Simulation summary

Pb4Te3S (P4/mmm) / r2SCAN+rVV10 shifted to the HSE06 gap / ordinary refractive index at 589 nm: 6.91 / refractive index along the c axis at 589 nm: 6.93
Sr4PtZr3O12 (P-1) / r2SCAN shifted to the HSE06 gap / refractive index n at 30° from [010] (λ = 589 nm): 2.11 / 589 nm refractive index along an indicatrix axis inclined at 22° to a: 2.12 / n at 589 nm along the indicatrix axis 37° from the crystallographic c axis: 2.12
C12H6Cl4 (C2/c) / r2SCAN+rVV10 shifted to the HSE06 gap / refractive index for 589 nm light polarised parallel to the b-axis: 1.68 / 589 nm refractive index along an indicatrix axis inclined at 35° to a: 1.93 / n at 589 nm along the indicatrix axis 29° from the crystallographic c axis: 2.10
Cs3BiU2S9 (P-3m1) / r2SCAN shifted to the HSE06 gap with spin–orbit coupling / ordinary refractive index at 589 nm: 3.07 / refractive index along the c axis at 589 nm: 3.38
C12H14CdCl2N2 (P21/c) / r2SCAN+rVV10 shifted to the HSE06 gap / 589 nm refractive index along an indicatrix axis inclined at 27° to a: 1.61 / refractive index for 589 nm light polarised parallel to the b-axis: 1.87 / n at 589 nm along the indicatrix axis 26° from the crystallographic c axis: 1.90
Cs4H2S (I-42d) / r2SCAN+rVV10 shifted to the HSE06 gap / ordinary refractive index at 589 nm: 1.92 / refractive index along the c axis at 589 nm: 1.87
Rb6U2Mo4O21 (P-1) / r2SCAN shifted to the HSE06 gap / 589 nm refractive index along an indicatrix axis inclined at 41° to a: 1.86 / n at 589 nm along the indicatrix axis 18° from the crystallographic c axis: 1.89 / refractive index n at 49° from [010] (λ = 589 nm): 1.89
TlAlPo2 (I4/mcm) / r2SCAN+rVV10 shifted to the HSE06 gap / ordinary refractive index at 589 nm: 4.18 / refractive index along the c axis at 589 nm: 4.64
Ba9Nb2O(CN2)N8 (P-1) / r2SCAN shifted to the HSE06 gap / 589 nm refractive index along an indicatrix axis inclined at 42° to a: 2.42 / refractive index n at 52° from [010] (λ = 589 nm): 2.43 / n at 589 nm along the indicatrix axis 29° from the crystallographic c axis: 2.53
TlPbGaF6 (P312) / r2SCAN shifted to the HSE06 gap with spin–orbit coupling / ordinary refractive index at 589 nm: 1.68 / refractive index along the c axis at 589 nm: 1.64
C10H8Cl2Fe (C2/c) / r2SCAN+rVV10 shifted to the HSE06 gap / n at 589 nm along the indicatrix axis 19° from the crystallographic c axis: 1.74 / refractive index for 589 nm light polarised parallel to the b-axis: 1.85 / 589 nm refractive index along an indicatrix axis inclined at 39° to a: 1.90
K2NaI3 (Immm) / r2SCAN shifted to the HSE06 gap with spin–orbit coupling / refractive index n along [100] at λ = 589 nm: 1.80 / refractive index for 589 nm light polarised parallel to the b-axis: 1.81 / refractive index along the c axis at 589 nm: 1.81
Rb2CaP4O12 (I-4) / r2SCAN shifted to the HSE06 gap / ordinary refractive index at 589 nm: 1.57 / refractive index along the c axis at 589 nm: 1.58
RbBiS2 (R-3m) / r2SCAN+rVV10 shifted to the HSE06 gap / ordinary refractive index at 589 nm: 3.11 / refractive index along the c axis at 589 nm: 2.75
Ta2O2(SO4)3 (Pna21) / r2SCAN shifted to the HSE06 gap / refractive index n along [100] at λ = 589 nm: 1.73 / refractive index for 589 nm light polarised parallel to the b-axis: 1.71 / refractive index along the c axis at 589 nm: 1.83
Cs2Ca2BiSb (P4mm) / r2SCAN shifted to the HSE06 gap with spin–orbit coupling / ordinary refractive index at 589 nm: 3.27 / refractive index along the c axis at 589 nm: 3.37